Calculated properties

Calculations on LiInGa2 (P4/mmm) with phonons alone in r2SCAN, at 300 K yield an electron MFP at 300 K from r²SCAN of 7.8 nm. Calculations on orthorhombic NaW<sub>3</sub>O<sub>8</sub> (Amm2) with DFT-r2SCAN yield a formation energy per atom of -2.22 eV/atom. With DFT-r2SCAN, we obtain for the (110) facet of cubic ScMgRhSn (F-43m) a specific surface energy of 1.06 J/m2. With DFT-r2SCAN, we obtain for Ir2Pd4Ge (P4/mmm) a shear modulus G of 77 GPa and an elastic modulus of 206 GPa. Calculations on NaDy2TaO6 (R3) with DFT-HSE06 (remark: 4f levels left out) yield a calculated direct band gap of 5.66 eV. With DFT-r2SCAN, we obtain for hexagonal MgCu<sub>2</sub> (P6<sub>3</sub>/mmc) a width of the photon-energy interval showing hyperbolic behaviour of 0.00 eV, a C* value in CIELAB colour space of 8, a L* of 91, a color coordinate a* of 0.00, a b* value of 8 and a smallest principal value of ħω_p of 6.16 eV. With Boltzmann equation in PET-MAD, on a structure that the potential relaxed and DFT didn't, we obtain for tetragonal MgAl<sub>2</sub>SiAs<sub>4</sub> (I-42m) (temperature: 300) a wave-like tunneling fraction of κ<sub>L</sub> at 300 K from the Boltzmann transport equation with a machine learning potential of 0.22 %, a four-phonon scattering fraction for heat-carrying phonons at 300 K (BTE, MLIP) of 11.4 %, a phonon mean free path at 50% cumulative lattice thermal conductivity at 300 K (BTE, machine-learning potential) of 310.8 nm, a κ<sub>lat</sub> (a axis, 300 K, MLIP-BTE) of 38.40 W m-1 K-1, a MLIP-based phonon thermal conductivity in the b direction at 300 K from Boltzmann transport theory of 38.40 W m-1 K-1 and a lattice thermal conductivity κ<sub>L</sub> in the c direction at 300 K from the phonon BTE with a machine learning interatomic potential of 37.50 W m-1 K-1. Calculations on Sr2YIrO6 (P21/c) with DFT-r2SCAN yield a maximum local moment m<sub>max</sub> of 0.86 μB, a saturation magnetization of 0.17 T, a modulus of the electron spin polarization P(E<sub>F</sub>) of 100 % and a FM stabilisation energy against the most favourable competing order of 12 meV per magnetic atom.